Within harmonic transition-state theory on RPBE//rev-vdW-DF2, the surface reaction Ru(CH₂CHCHCH₂)(CO)₃(ads) → Ru(CH₂CHCHCH₂)(CO)₂(ads) + CO(ads) on NH-covered Ru(0001) (7.5 NH per nm²) (1.59 nm² surface supercell) (remark: a ligand is bound by another atom than usual; the layer has a lower arrangement that the search missed; may be too fast, as any rise to the separated fragments isn't counted; the reactant is unbound in this method, so this means little) is found to have a log10(kf/s⁻¹) at 200 °C of 12.3, a log10(kf/s⁻¹) at 300 °C of 12.5 and a log10(kf/s⁻¹) at 400 °C of 12.6.
Within harmonic transition-state theory on r²SCAN+rVV10//rev-vdW-DF2, the loss of one Cl atom from adsorbed SiHCl₂ to the Rh(100) surface, leaving SiHCl* and Cl* (remark: the same calculation in rev-vdW-DF2 missed its lab check on barriers; further bonds break past the saddle) is found to have a log10(kf/s⁻¹) at 200 °C of 12.3, a log10(kf/s⁻¹) at 300 °C of 12.3, a log10(kf/s⁻¹) at 400 °C of 12.3 and a log₁₀(k_−1/s⁻¹), reverse step, per site with θ = 1 for each reacting adsorbate, T = 300 °C of 3.6.
CH₃CH₂OH(ads) → CH₃CHOH(ads) + H(ads) on Mo(110) at a PhEt precoverage of 1.7 nm⁻² (1.75 nm² cell, PhEt: ethylbenzene) was studied in harmonic transition-state theory on RPBE//rev-vdW-DF2 (remark: the search may have missed a lower arrangement of the layer; the reactant is unbound in this method, so this means little), where its log10(kf/s⁻¹) at 200 °C equals 1.6, its log10(kf/s⁻¹) at 300 °C equals 3.4 and its log10(kf/s⁻¹) at 400 °C equals 4.6.
Within harmonic transition-state theory on RPBE//rev-vdW-DF2, the reaction Ir(MeCp)(chd)* → Ir(MeCp)* + chd* on Ir(111) precovered with 1.2 (MeCp) per nm² (1.61 nm² cell, chd: 1,3-cyclohexadiene) (remark: the path may rise further; only an estimate, as no saddle converged; may be too fast, as any rise to the separated fragments isn't counted; the reactant is unbound in this method, so this means little) is found to have a log10(kf/s⁻¹) at 200 °C of -5.8, a log10(kf/s⁻¹) at 300 °C of -2.7 and a log10(kf/s⁻¹) at 400 °C of -0.5.